Ti6Ir7Al16 (Fm-3m, No. 225), neutral oxygen interstitial, 29-atom simulation cell; HSE06 (remark: doubtful); average DOS within approximately ±0.4 eV of the Fermi level: 0.356 states/eV per atom
Zr2InN MAX phase, lead dopant on an indium site, 1 of 8 replaced; PBEsol; average DOS within approximately ±0.4 eV of the Fermi level: 0.406 states/eV per atom
ZrCoZn (P31m); HSE06; average DOS within approximately ±0.4 eV of the Fermi level: 0.550 states/eV per atom
Mg4AlSn (P4/mmm), neutral Al vacancy, 24-atom cell; PBEsol; average DOS within approximately ±0.4 eV of the Fermi level: 0.308 states/eV per atom
Y4PtIn3 (P4/mmm), Au substituting for Pt, 1 in 4; OFR2; average DOS within approximately ±0.4 eV of the Fermi level: 0.606 states/eV per atom
Y3NbRu4 (P4/mmm), Ni substituting for Ru (8-fold site), 1 in 16; r2SCAN; average DOS within approximately ±0.4 eV of the Fermi level: 0.452 states/eV per atom
Mg2ZrAgAuGa2 (P2/m, No. 10); LDA; average DOS within approximately ±0.4 eV of the Fermi level: 0.440 states/eV per atom
Cu2GeSSe2 (Cm, No. 8); HSE06; average DOS within approximately ±0.4 eV of the Fermi level: 0.057 states/eV per atom
La6In2CO (Fm-3m), P substituting for C, 1 in 4; r2SCAN+rVV10; average DOS within approximately ±0.4 eV of the Fermi level: 0.514 states/eV per atom
ordered ZrIn0.5Al0.5 (I4/mmm, No. 139), cadmium dopant on an aluminum site, 1 of 8 replaced; MS0; average DOS within approximately ±0.4 eV of the Fermi level: 0.644 states/eV per atom
Ti2Pt2SSe7 (P3m1, No. 156), neutral antisite sulfur on the selenium sublattice (site 2 of 7), 36-atom simulation cell; HSE03 (remark: doubtful: the average over energy may be far from the value at the Fermi level itself, and can even change the other way); average DOS within approximately ±0.4 eV of the Fermi level: 0.216 states/eV per atom
MgPt3 (Pm-3m), neutral Mg vacancy, 32-atom cell; HSEsol; average DOS within approximately ±0.4 eV of the Fermi level: 0.657 states/eV per atom